Computed values

r2SCAN+rVV10 run on bare (110) face of tungsten, triisobutylaluminium adsorbed on a full inhibitor layer of aniline (bound by aniline → C6H6N* + ½ H2; 2.7 per nm²), 1.48 nm² supercell (remark: not checked against measurements) finished: molecular ΔE_ads (negative for binding) = -1.46 eV
ωB97M-V//r2SCAN+rVV10 run on amorphous HfO2 with 6.7 OH per nm², reaction [CH3S]* + HfCl4 → Cl* + [CH3S]HfCl3 at a full inhibitor layer of methanethiol (bound by MeSH + OH* → CH3S* + H2O; 3.3 per nm²), less one molecule per cell,, 1.19 nm² cell (remark: not checked against measurements; from a constrained structure, not a true saddle; one patch of a glass that a learned potential made; the true top may be higher) finished: E_TS relative to the separated reactants = -1.02 eV
r2SCAN+rVV10 run on amorphous SiO2 with 4.1 OH per nm², reaction [C7H5O2]* + Ru(tmm)(CO)3 → [C7H5O2]Ru(tmm)(CO)2* + CO (Ru(tmm)(CO)3 = tricarbonyl(trimethylenemethane)ruthenium) at a full inhibitor layer of benzoic acid (bound by PhCOOH + OH* → C7H5O2* + H2O; 3.4 per nm²), less one molecule per cell,, 1.45 nm² cell (remark: not checked against measurements; one patch of a glass that a learned potential made; the slab has a lower form) finished: reaction energy with the products still adsorbed, referenced to the separated reactants = 0.58 eV, reaction energy between isolated reactants and isolated products = 0.70 eV
rev-vdW-DF2//r2SCAN+rVV10 run on bare (111) face of copper, reaction [C6H6N]* + SiH2(NEt2)2 → NEt2* + [C6H6N]SiH2(NEt2) (SiH2(NEt2)2 = bis(diethylamino)silane) at a full inhibitor layer of aniline (bound by aniline → C6H6N* + ½ H2; 5.4 per nm²), 1.48 nm² supercell (remark: not checked against measurements; a higher saddle may lie on the way; a surface atom is drawn up, over an unknown barrier; an unconfirmed saddle; the top may be a constrained point on the way into the layer) finished: E_TS relative to the separated reactants = 2.08 eV, activation energy from the adsorbed state = 2.58 eV
transition-state theory on rev-vdW-DF2//r2SCAN+rVV10 run on bare Ru(0001), reaction Ru(acac)3 → C15H20O6Ru* + H* (by C-H scission; Ru(acac)3 = tris(acetylacetonato)ruthenium) at a full inhibitor layer of butanethiol (bound by BuSH → C4H9S* + ½ H2; 5.7 per nm²), less one molecule per cell,, 1.57 nm² cell, gas at 10 Pa (remark: not checked against measurements; a product has no bond to the surface, and might desorb; assumes that the H is carried off; with estimated vibrations) finished: log10(net TOF / s⁻¹) at 150 °C, without competing reactions = -16.9, log10(net TOF / s⁻¹) at 250 °C, without competing reactions = -15.0, log10(net TOF / s⁻¹) at 350 °C, without competing reactions = -13.6
transition-state theory on r2SCAN+rVV10 run on clean TiN(100) surface, reaction C2H5O* → C2H5* + O* at a full inhibitor layer of ethanol (bound by EtOH → C2H5O* + ½ H2; 6.7 per nm²), 1.78 nm² supercell (remark: this method missed its lab check on layers' densities and losses; the products may lie far above their lowest places; with estimated vibrations) finished: log k_b (base 10, backward reaction, s⁻¹) at 250 °C = 0.9